Task: estimate the HSE06 result for Ga-site Sn (Sn(Ga)) in GaInTe₃ in P2₁/c, no. 14 (1 in 8).
Answer: calculated E_LUMO − E_HOMO 0.000 eV

Q: What does DD-RSH-CAM give for a neutral F interstitial defect (Fᵢ) in UBaO₄ in Pbcm, no. 57 (24-atom cell)?
A: The calculated E_LUMO − E_HOMO is 3.963 eV, the total magnetic moment per cell is 1 μ_B and the maximum local spin moment is 0.821 μ_B.

Q: What does BEEF-vdW give for vanadium-site Ti (Ti(V)) in V₂OF₄ in P-1, no. 2 (1 in 8)?
A: The calculated E_LUMO − E_HOMO is 0.269 eV.

Task: estimate the r²SCAN result for Te-site Se (Se(Te)) (3-fold site) in Sb₄Te₃ in R-3m, no. 166 (8.33% Se).
Answer: calculated E_LUMO − E_HOMO 0.028 eV

Task: estimate the DD-r²SCANH result for S-site N (N(S)) (site 2 of 2) in Al₂S₂ClBr in Cm, no. 8 (1 in 12).
Answer: calculated E_LUMO − E_HOMO 3.082 eV, total magnetic moment per cell 1 μ_B and maximum local spin moment 0.579 μ_B

Q: What does MS-PBEl give for Se substituting for As in SrAuAs in P63/mmc (1 in 8)?
A: The calculated E_LUMO − E_HOMO is 0.000 eV.

Q: What does revTPSS give for AgGaTe2 in P-4m2?
A: The calculated E_LUMO − E_HOMO is 0.000 eV.

Q: What does HSE06 give for a neutral La vacancy in LaBiO3 in P21/c (40-atom cell)?
A: The calculated E_LUMO − E_HOMO is 1.048 eV, the total magnetic moment per cell is 1 μ_B and the maximum local spin moment is 0.243 μ_B.

Q: What does PBEsol give for P substituting for Si (next to 4 Si) in GeSi2 in P63/mmc (1 in 24)?
A: The calculated E_LUMO − E_HOMO is 0.000 eV.

Task: estimate the HSE06 result for B substituting for S (4-fold site) in Mo3S4 in R-3 (1 in 16).
Answer: calculated E_LUMO − E_HOMO 0.000 eV

Task: estimate the LDA result for Cu-site Cd (Cd(Cu)) in wurtzite-derived β-GaCuO₂ (1 in 8).
Answer: calculated E_LUMO − E_HOMO 0.000 eV

Task: estimate the HSE06 result for a neutral Cl vacancy defect (Vac(Cl)) (3-fold site) in cotunnite-type EuCl₂ (24-atom cell).
Answer: calculated E_LUMO − E_HOMO 1.224 eV, total magnetic moment per cell 57 μ_B and maximum local spin moment 6.976 μ_B

Q: What does r²SCAN0 give for a neutral native H interstitial (Hᵢ) in CsHSe in P-1, no. 2 (36-atom cell)?
A: The calculated E_LUMO − E_HOMO is 2.813 eV, the total magnetic moment per cell is 1 μ_B and the maximum local spin moment is 0.433 μ_B.

Task: estimate the r²SCAN result for Hg-site Mo (Mo(Hg)) in stannite SnHgCu₂Te₄ (1 in 4) (remark: doubtful: the moment doesn't fit the electron count, so bands are partly filled on this k-mesh).
Answer: calculated E_LUMO − E_HOMO 0.000 eV

Task: estimate the HSE06 result for a neutral In vacancy defect (Vac(In)) (site 1 of 3) in AlIn₃As₂Sb₂ in P1, no. 1 (32-atom cell).
Answer: calculated E_LUMO − E_HOMO 0.000 eV

Task: estimate the r²SCAN result for Pb-site As (As(Pb)) in Sc₃BPb in R-3m, no. 166 (1 in 7).
Answer: calculated E_LUMO − E_HOMO 0.000 eV

Q: What does DD-r²SCANH give for Sn substituting for Cu in CuC2N3 in Cmcm (1 in 6)?
A: The calculated E_LUMO − E_HOMO is 0.000 eV.

Q: What does evGW@r²SCAN give for Al-site W (W(Al)) in AlAgTe₂ in I-42d, no. 122 (1 in 8)?
A: The calculated E_LUMO − E_HOMO is 0.591 eV.

Task: estimate the AM05 result for Mn-site vanadium in beta-Al₉Mn₃Si (1 in 6) (remark: doubtful: the moment doesn't fit the electron count, so bands are partly filled on this k-mesh).
Answer: calculated E_LUMO − E_HOMO 0.000 eV

Task: estimate the DD-r²SCANH result for Sb substituting for S (site 2 of 2) in SeS in P212121 (1 in 16).
Answer: calculated E_LUMO − E_HOMO 0.970 eV, total magnetic moment per cell 1 μ_B and maximum local spin moment 0.324 μ_B

Task: estimate the r²SCAN result for W-site Sc (Sc(W)) in tetragonal WO₃ in P4/ncc, no. 130 (1 in 8).
Answer: calculated E_LUMO − E_HOMO 0.000 eV

Q: What does HSE06 give for Mg substituting for Li (next to 4 Li and 4 Si) in Li2ZnSi in F-43m (1 in 16)?
A: The calculated E_LUMO − E_HOMO is 0.000 eV.

Q: What does r²SCAN-L give for SnZnAg₂S₂Te₂ in Fmm2, no. 42?
A: The calculated E_LUMO − E_HOMO is 0.000 eV.

Task: estimate the DD-r²SCANH result for a neutral Th vacancy defect (Vac(Th)) in PbThRb₂S₄ in P2/m, no. 10 (32-atom cell).
Answer: calculated E_LUMO − E_HOMO 1.998 eV